Q: What does r2SCAN give for a mercury substitutional on gallium (HgGa) in CuAu-I ordered In$_{0.5}$Ga$_{0.5}$As (In and Ga in alternate (001) planes (the real alloy is mostly random), charge -1, atom: As with 1 Ga at 2.42 Å, 2 In at 2.59 Å and 1 Hg at 2.63 Å, 2.6 Å from the defect)?
A: The ground-state Bader charge of As is -0.60 e and the Bader charge difference Δq of As (defective minus pristine crystal) is 0.09 e.

Task: estimate the r2SCAN result for the tin–arsenic complex (SnGa–AsGa) in cubic GaAs (charge +1, atom: As with 3 As at 2.46 Å and 3 Ga at 3.09 Å, part of the defect).
Answer: ground-state Bader charge of As 0.09 e and Bader charge difference Δq of As (defective minus pristine crystal) 0.76 e

Task: estimate the r2SCAN result for the arsenic–arsenic complex (AsTe–AsTe) in zinc-blende CdTe [No. 216] (charge +2, atom: As with 1 As at 2.45 Å and 3 Cd at 2.58 to 2.68 Å, part of the defect).
Answer: ground-state Bader charge of As -0.47 e